DFT results

[r2SCANh] ilmenite-type VCuO3 in R-3: absorption edge at α = 10 μm⁻¹ = 1.597 eV, reflectance R at λ = 589 nm = 55.38 %, real refractive index (589 nm) = 4.231, 589 nm extinction coefficient = 3.251, real refractive index (193 nm) = 1.117, 193 nm extinction coefficient = 1.263